Computed values

monoclinic magnesium germanium nitride (MgGeN2) [P21/c] / DFT (PBEsol) / isotropic shear modulus μ (Hill approximation): 66.88 GPa / polycrystalline Young's modulus (Hill): 173.2 GPa / Poisson's ratio (Hill): 0.295 / speed of sound (longitudinal, polycrystalline): 7.412 km/s / polycrystalline transverse sound velocity: 3.999 km/s